c-Si, Ta interstitial, charge 0, spin 1/2, about C3v symmetry; HSE06 hybrid DFT (remark: sensitive to the k-mesh); integrated spin density summed over all Si sites: 0.64 electrons; integrated spin density summed over all Ta sites: 0.36 electrons